First-principles data

Formula & System & Theory & Remark & Nuclear quadrupole coupling constant C_Q of ⁶⁷Zn [MHz] & Asymmetry parameter of the nuclear quadrupole interaction \\
\hline
low-density a-InGaZnO4 (ρ = 5.53 g/cm³) & Zn atom (bonded to 4 O at 1.95 to 1.99 Å), undefected host, quenched structure no. 8 & r²SCAN & such values missed their lab check; a learned potential made the glass & -14.0 & 0.78 \\